Computed values

Within r2SCAN+rVV10, the band of the bend of OH bonded to Si (the higher in wavenumber of 2 such; one mode per cell) at the reacting site after the step O-H* + SiMe3(NMe2) → O-SiMe3* + HNMe2 on 4H-SiC(0001), with one OH on each top Si atom (1.0 nm² cell) (remark: an idealized termination; the product may have lower forms) is found to have a harmonic wavenumber of 971 cm-1. Within r2SCAN-D4//ωB97X-D3(BJ), the gas-phase dissociative ionization e⁻ + SeMe(OSiMe3) → SeMe⁺ + OSiMe3 + 2 e⁻ (remark: not checked against measurements) is found to have a thermochemical threshold energy at 0 K of 11.43 eV. An O atom (neighbours Zn at 1.97 Å (which has 4 O), Zn at 2.01 Å (4 O), In at 2.15 Å (6 O), Zn at 2.20 Å (4 O); 3.18 Å from the defect) at an O vacancy (charge 0; the missing O was bonded to 2 In and 2 Zn; nearest metals In at 1.7 Å, Zn at 2.1 Å, Zn at 2.4 Å, In at 2.6 Å and Zn at 3.2 Å) in amorphous In-Zn oxide (In:Zn = 1:2) was studied in LAK on r2SCAN geometries (remark: such values missed their lab check; a learned potential made the glass; it may ionize in a larger cell), where its quadrupole coupling C_Q of ¹⁷O equals -1.46 MHz and its field-gradient asymmetry η equals 0.59. vacancy-compensated Be-doped Pca2₁ HfO₂, Be on 3.12% of cation sites and vacancies on 1.56% of O sites ((001) film, in-plane biaxial strain -2%, a single quasi-random Hf₃₁BeO₆₃ configuration, best (lowest) unconstrained path found for reversing P in 32 f.u.) was studied in HSE06 on r2SCAN+rVV10 geometries (remark: not checked against measurements; the path passes a structure below both polar states), where its switching barrier equals 43.8 meV per formula unit. Brittle cleavage parallel to the (100) crystallographic plane of Cu₃Au in Pm3̄m, #221 (AuCu₃-type structure, d = 1.87 Å at the cleavage plane, terminations Cu and Cu–Au) was studied in DFT (r2SCAN), where its traction (at a rigid opening of 1.05 Å) equals 16.0 GPa, its traction (at a rigid opening of 1.4 Å) equals 11.1 GPa, its traction (at a rigid opening of 1.9 Å) equals 6.16 GPa, its traction (at a rigid opening of 2.6 Å) equals 2.42 GPa and its traction (at a rigid opening of 3.6 Å) equals 0.54 GPa. Within r2SCAN+rVV10, sphalerite-type AlN with Ga and Y occupying 4.17% and 4.17% of the cation sublattice, respectively (zero stress, one Al₄₄Ga₂Y₂N₄₈ special quasirandom structure (SQS)) (remark: not checked against measurements) is found to have a lattice constant a of 4.407 Å. dissociative electron attachment to gas-phase NbF₅(THF) yielding NbF₅⁻ and tetrahydrofuran (thf: tetrahydrofuran) was studied in PBE0-D3(BJ)//ωB97X-D3(BJ) (remark: not checked against measurements), where its thermochemical threshold energy at 0 K equals -0.73 eV. the in-layer Mo interstitial in free-standing MoSi₂N₄ monolayer was studied in r2SCAN+rVV10 (remark: the same atoms are lower as another defect; such values missed their lab check), where its transition level above valence band (+1/0) equals 0.47 eV, its transition level below conduction band (+1/0) equals 1.43 eV, its transition level relative to the vacuum level (+1/0) equals -5.00 eV, its transition level above valence band (0/-1) equals 2.22 eV, its transition level below conduction band (0/-1) equals -0.31 eV and its transition level relative to the vacuum level (0/-1) equals -3.26 eV. Within DFT-PBEsol, copper substituted for silicon at the (114)[11̄0] symmetrical tilt grain boundary in C11b-structured MoSi₂ (Γ = 1/0.81 atoms/nm²) (remark: not checked against measurements; the fracture surfaces are metastable) is found to have a Rice-Wang change in the work of separation per solute atom (negative if embrittling) (solute left where the cleavage finds it) of 0.64 eV. Within DLPNO-CCSD(T)/CBS//B3LYP-D4 plus ωB97M-V/SMD solvation, Si–O bond cleavage in SiF₃-OSiH₃ (a cluster model of SiO₂) by OH⁻ in aqueous solution (4 extra explicit H2O, [etchant] = 1 M, associative pathway) (remark: this method missed its lab check) is found to have a Gibbs energy of the reactant complex relative to the separated reactants (25 °C) of 36.2 kJ/mol, a Gibbs energy of the first intermediate relative to the separated reactants (adduct, 25 °C) of -73.3 kJ/mol, a Gibbs energy of the second transition state relative to the separated reactants (Si-O forms, 25 °C) of -39.3 kJ/mol, a Gibbs energy of the second intermediate relative to the separated reactants (adduct, 25 °C) of -39.8 kJ/mol, a Gibbs energy of the third intermediate relative to the separated reactants (adduct, 25 °C) of 3.7 kJ/mol and a Gibbs energy of the fourth intermediate relative to the separated reactants (adduct, 25 °C) of -19.8 kJ/mol. The reaction Nb-O + CH3OH → Nb-OCH3 + H-O of one molecule with one Nb-O bond in amorphous Nb₂O₅ network (a single typical 2.15 Å bond between the attacked Nb (bound to 6 O) and the leaving O (bound to 3 Nb, angles to the bond 118° and 131°)) was studied in r2SCAN+rVV10 (remark: barely checked against measurements; a learned potential made the glass; other bonds change too; probably about 0.2 eV too low, to judge by coupled cluster on molecules; the search is unsure in glasses with a metal; the attacked bond doesn't fully break), where its transition-state energy (relative to the free gas and the empty glass) equals 1.69 eV. Within r2SCAN with HSE06 band edges, the point defect Se_O in alpha-tellurium dioxide (under the most favourable growth conditions for the dopant, Δμ_Se = -0.02 eV and Δμ_O = -1.58 eV relative to the elemental phases) (remark: not converged with the cell's size; not checked against measurements) is found to have a formation energy with Fermi level at valence band top (charge +4) of -3.72 eV. atomic H adsorbed on Si-terminated IrSi(011) (axes b < a < c) precovered with 2.5 CH2CHCH2 per nm² (1.57 nm² cell) was studied in r2SCAN+rVV10//rev-vdW-DF2 (remark: the same calculation in rev-vdW-DF2 missed its lab check on clean surfaces), where its formation energy (against H2(g)) equals -0.78 eV and its change in adsorption energy from the clean surface (positive if weaker) equals -0.25 eV. Within r2SCAN on HSE06 geometries, the (N_Si + Se_Si) complex in silicon-I (charge 0, spin 1/2, about C3v symmetry, nucleus: Si with 1 N at 1.83 Å and 3 Si at 2.36 to 2.43 Å, 4.62 Å from the atom with the most spin, mean of 3 alike) (remark: the cell is far too small for this state; sensitive to the k-mesh; rough, as it's sensitive to the k-mesh; the isotropic part lacks core polarization) is found to have an isotropic ²⁹Si hyperfine coupling a of -6.27 MHz and an axial ²⁹Si hyperfine coupling b (A∥ = a + 2b) of -1.27 MHz. gaseous TaCl4(hfac) (name: tetrachloro(hexafluoroacetylacetonato)tantalum) was studied in ωB97M-V//ωB97X-D3(BJ), where its C 2p share of the orbital emptied by vertical ionization equals 49 %, its O 2p share of the orbital emptied by vertical ionization equals 37 %, its Cl 3p share of the orbital emptied by vertical ionization equals 10 % and its root-mean-square radius of the orbital emptied by vertical ionization equals 1.9 Å. The (Ga_Zr + N_O) complex in monoclinic zirconia in P2₁/c, #14 (charge +1, spin 1/2, on the O site with 3 Zr at a mean 2.09 Å, about C1 symmetry, nucleus: O with 1 N at 1.38 Å and 3 Zr at 2.18 to 2.38 Å, 1.38 Å from the atom with the most spin) was studied in hybrid DFT (HSE06) (remark: this charge is never the stable one), where its isotropic ¹⁷O hyperfine coupling a equals -14.7 MHz, its axial ¹⁷O hyperfine coupling b (A∥ = a + 2b) equals -27.2 MHz, its quadrupole coupling eQVzz/h of ¹⁷O equals -10.8 MHz, its field-gradient asymmetry η equals 0.45, its net spin on the atom (in its Voronoi cell) equals 0.145 electrons and its net s spin on the atom (in its PAW sphere) equals 0.002 electrons.